First-principles data

With r2SCAN+U shifted to the HSE06 gap, we obtain for InSnMoO6 [P4_2nm] a refractive index in the long-wavelength limit of 2.28, a high-frequency dielectric constant of 5.18, an optical constant n at 589 nm of 2.41, a double refraction at long wavelengths of 0.090, a Δn at 589 nm of 0.097 and a direct absorption edge (α = 1 μm⁻¹) of 3.18 eV.
Calculations on Ba2TaMoN5 [Cmc21] with r2SCAN shifted to the HSE06 gap yield a refractive index in the long-wavelength limit of 2.57, a high-frequency dielectric constant of 6.59, an optical constant n at 589 nm of 2.75, a double refraction at long wavelengths of 0.278, a Δn at 589 nm of 0.391 and a direct absorption edge (α = 1 μm⁻¹) of 2.66 eV.